Calculated properties

formula  space group  case  functional  result
alpha-gallium oxide(0001) surface  R-3c  d_slab = 6.7 Å  PBEsol  mean NN distance 1.868 Å; height difference between the highest and lowest nuclei in the film 4.513 Å; separation of the closest pair of atoms 1.783 Å
monoclinic Cr2TiS4(001) surface  C2/m  d_slab = 10.6 Å  PBEsol  WF 4.78 eV